Computed values

| Formula | Space group | Case | Functional | Result | experiment |
|---|---|---|---|---|---|
| wurtzite boron phosphide | #186 | +1% equibiaxial strain in (0001) | DFT (PBE) | lowest zone-centre optic mode frequency (negative when imaginary) 214.6 cm⁻¹; direction-averaged optical dielectric constant 9.089 | unstrained BP (zincblende, F-43m): electronic permittivity 8.6 |
| vanadium disulfide | - | 2D sheet, biaxially strained in plane by +1% | DFT (r2SCAN) | lowest zone-centre optic mode frequency (negative when imaginary) 201.4 cm⁻¹ | - |
| ordered Si₀.₅Ge₀.₅ | #51 | - | DFT (r2SCAN) | lowest zone-centre optic mode frequency (negative when imaginary) 108.3 cm⁻¹ | - |
| BaSrTi2O6 | Amm2 | +1.2% biaxial strain in the (001) plane | DFT (PBEsol) | lowest zone-centre optic mode frequency (negative when imaginary) -148.0 cm⁻¹ | - |